Simulation summary

formula & space group & system & theory & oxygen adsorption energy calculated with the RPBE functional [eV] & RPBE adsorption energy of CO [eV] & energy of adsorption of O minus that of CO using the Hammer–Hansen–Nørskov revised PBE (RPBE) functional [eV] \\
\hline
niobium sulfide Nb₂S₃ & P2₁/m & (1 0 1̄) face & RPBE & 0.23 & -0.67 & 0.90 \\